DFT results

Formula	Symmetry	Theory	Remark	Mixing energy relative to ZrO2 and SnO2 in the Pbca structure [meV/atom]
triclinic Zr5Sn3O16	P1	DFT (LDA)	doubtful: it includes the strain energy of another functional's geometry	14.68